Simulation summary

Sr5In2Al3Sn (P-6m2) by r2SCAN meta-GGA => reflectivity at 450 nm 51 %, reflectivity at 550 nm 53 %, reflectivity at 633 nm 53 %, reflectivity at 650 nm 54 %
V3Zn3N (Fd-3m) by r2SCAN meta-GGA => ε_1 at 633 nm 1.6, imaginary permittivity ε″ at 633 nm 18
Na2CuFeF7 (Cc) by r2SCAN+U => energy above the convex hull 9 meV per atom, theoretical density 3.60 g/cm^3
BaAg4Zn2 (I4/mmm) by r2SCAN meta-GGA => C_abs/V of a small sphere in water (400–700 nm) 20 μm²/μm³, C_abs/V of a small sphere in water (700–1350 nm) 4.9 μm²/μm³
Ti4Sb2N (Pbam) by r2SCAN meta-GGA => number of 3d electrons per titanium atom in filled states 3.0, centroid of the occupied Ti 3d PDOS (E_F = 0) -1.97 eV, number of 5s electrons per antimony atom in filled states 1.5, centroid of the occupied Sb 5s PDOS (E_F = 0) -10.36 eV, number of 5p electrons per antimony atom in filled states 3.7, centroid of the occupied Sb 5p PDOS (E_F = 0) -3.76 eV
CaSc2PaS6 (R3) by r2SCAN meta-GGA => magnetization 0.049 T
YMn2Al10 (Cmcm) by r2SCAN meta-GGA => atomic volume 16.1 Å3/atom
LaMg3Pd2 (P6/mmm) by r2SCAN meta-GGA => unscreened plasma energy of the conduction electrons 3.81 eV, lowest of the three principal unscreened plasma energies 3.23 eV, lowest plasmon excitation energy 10.47 eV, LSPR quality factor −ε′/ε″ (λ = 633 nm) 0.93, opaque-surface solar absorptance α_sol 31 %, luminous transmittance T_lum for a 10 nm thin film 39 %
Ca2H3Cl (P-3m1) by r2SCAN meta-GGA => main component V_zz of the EFG tensor at Ca 2.17 ×10²¹ V/m², Ca quadrupolar asymmetry parameter η_Q 0.00, unsigned quadrupole coupling constant (QCC) of Ca 2.14 MHz, highest NQR transition frequency for Ca 0.459 MHz, main component V_zz of the EFG tensor at Cl 0.96 ×10²¹ V/m², Cl quadrupolar asymmetry parameter η_Q 0.00
Mn2SiSe4 olivine by r2SCAN meta-GGA => modulus of elasticity in shear 25.6 GPa, elastic modulus (E) 66.0 GPa, Poisson's ratio ν 0.29, theoretical density 4.69 g/cm^3, bulk modulus (K) 51.3 GPa, universal anisotropic index 0.30; vs lab value: density 4.66 g/cm³ (orthorhombic, X-ray density)
Ni6InBi (P4/mmm) by r2SCAN meta-GGA => bandgap calculated with spin–orbit coupling (SOC) 0.00 eV
Dion–Jacobson layered perovskite RbNaCa2Nb4O13 by r2SCAN meta-GGA => hole eff. mass (ab plane) 2.4 m0
La2Pt3AuAl4 (P-4m2) by r2SCAN meta-GGA => heat of formation -1.10 eV atom⁻¹
KNp(AsO4)2 (C2/m) by r2SCAN+U => energy above the convex hull 17 meV per atom, theoretical density 4.46 g/cm^3
C16H28N2NiO10S4 (P-1) by r2SCAN+rVV10 => unsigned quadrupole coupling constant (QCC) of Ni 52.1 MHz, highest NQR transition frequency for Ni 26.1 MHz
La5Sn2Bi2 (Cmce) by r2SCAN+rVV10 => main component V_zz of the EFG tensor at Sn 14.3 ×10²¹ V/m², Sn quadrupolar asymmetry parameter η_Q 0.12, main component V_zz of the EFG tensor at Bi 11.9 ×10²¹ V/m², Bi quadrupolar asymmetry parameter η_Q 0.81, unsigned quadrupole coupling constant (QCC) of Bi 122 MHz, highest NQR transition frequency for Bi 19.2 MHz
Sc2Cu2In (P4/mbm) by r2SCAN meta-GGA => plasma frequency 3.99 eV, rms band velocity at the Fermi level 3.91 ×10⁵ m/s, product of resistivity and mean free path 13.1 ×10⁻¹⁶ Ω m², lowest free-carrier plasma energy 2.85 eV, Drude plasma energy (maximum over directions) 5.61 eV, ρλ product along the best axis 7.17 ×10⁻¹⁶ Ω m²
Sr2Mg2Cu (C2/c) by r2SCAN meta-GGA => interband part of Im ε(ω) at a photon energy of 3 eV 4.6, interband part of Im ε(ω) at a photon energy of 5 eV 2.1
RbLiNbF6 (P-31c) by r2SCAN meta-GGA => E(VB) − E(VB−1) in the spin channel of the valence-band maximum 0.00 eV
Y2InSbO7 (Imma) by r2SCAN meta-GGA => number of 5s electrons per antimony atom in filled states 0.7, centre of gravity of the occupied Sb 5s states with respect to the top of the valence band -8.20 eV, number of 5p electrons per antimony atom in filled states 1.1, centre of gravity of the occupied Sb 5p states with respect to the top of the valence band -4.94 eV, number of 2p electrons per oxygen atom in filled states 5.0, centre of gravity of the occupied O 2p states with respect to the top of the valence band -2.51 eV
Tl2AgYCl6 (P21/c) by r2SCAN+rVV10 => number of 3p electrons per chlorine atom in filled states 5.5, centre of gravity of the occupied Cl 3p states with respect to the top of the valence band -2.32 eV
Sr3Y2BiCu3FeO12 (Amm2) by r2SCAN+U shifted to the HSE06 gap => refractive index in the long-wavelength limit 2.23, high-frequency dielectric constant 4.99, n(589 nm) 2.37, optical anisotropy Δn in the long-wavelength limit 0.298, birefringence at a wavelength of 589 nm 0.410, E_onset (direct absorption, α = 1/μm) 3.03 eV
Ni3Cu4Zn (C2/m) by r2SCAN meta-GGA => mean Bader effective charge Q_B of Ni -0.09 e, mean Bader effective charge Q_B of Cu 0.01 e, mean Bader effective charge Q_B of Zn 0.23 e
Sr2PdZn3Ge4 (P-4m2) by r2SCAN meta-GGA => plasma frequency 4.69 eV, rms band velocity at the Fermi level 7.18 ×10⁵ m/s, product of resistivity and mean free path 17.7 ×10⁻¹⁶ Ω m², lowest free-carrier plasma energy 3.16 eV, Drude plasma energy (maximum over directions) 5.29 eV, ρλ product along the best axis 14.0 ×10⁻¹⁶ Ω m²
Ca2EuRuO6 (Pc) by HSE06 hybrid DFT => calculated band gap 2.48 eV
ZnNb4Se8 (P63/mmc) by r2SCAN meta-GGA => heat of formation -0.98 eV atom⁻¹
Ba2CeYO6 (P21/c) by r2SCAN meta-GGA => number of 5p electrons per barium atom in filled states 5.9, centroid of the occupied Ba 5p PDOS (E_F = 0) -10.57 eV, number of 5d electrons per cerium atom in filled states 1.6, centroid of the occupied Ce 5d PDOS (E_F = 0) -2.19 eV, number of 4f electrons per cerium atom in filled states 0.9, centroid of the occupied Ce 4f PDOS (E_F = 0) -0.96 eV
KFeBP2O8(OH) (P21/c) by HSE06 hybrid DFT => size of the largest magnetic moment inside any iron atomic sphere 4.09 μB
LaRuIn4 (Cmcm) by r2SCAN meta-GGA => resistivity × MFP, worst axis 32.3 ×10⁻¹⁶ Ω m²
La2PtAl6Si4 (R-3m) by r2SCAN meta-GGA => resistivity × MFP, worst axis 72.9 ×10⁻¹⁶ Ω m²
ScPt9Al2 (P4/mmm) by r2SCAN meta-GGA => unsigned quadrupole coupling constant (QCC) of Al 0.262 MHz, highest NQR transition frequency for Al 0.079 MHz
CsAlP2Se6S (C2) by r2SCAN+rVV10 => calculated direct gap E_g^dir 1.94 eV